{"formula": "YAlF6", "sg": "Fm-3m", "xc": "mBEEF", "mean electron mass [m_e]": 0.64}
{"formula": "Sc3Al2AgSe8", "sg": "R3m", "xc": "DFT (PBEsol)", "remark": "doubtful: the gap is so narrow that the bands may be inverted", "mean electron mass [m_e]": 0.18}
{"formula": "SnSi4C5", "sg": "I-4m2", "xc": "optB88-vdW", "mean electron mass [m_e]": 0.30}
{"formula": "GaAl4P5", "sg": "I-4", "xc": "DFT (r2SCAN)", "remark": "doubtful", "mean electron mass [m_e]": 0.33}
{"formula": "Fr2Na3I2Cl3", "sg": "Cm", "xc": "hybrid DFT (HSE06)", "mean electron mass [m_e]": 0.35}
{"formula": "CaMgS2", "sg": "Cmcm", "xc": "DFT (PBEsol)", "mean electron mass [m_e]": 0.56}
{"formula": "NaAgZnSiTe4", "sg": "I-4", "xc": "hybrid DFT (HSE06)", "mean electron mass [m_e]": 0.16}
{"formula": "SrInGeH", "sg": "P3m1", "xc": "DFT (PBEsol)", "mean electron mass [m_e]": 0.24}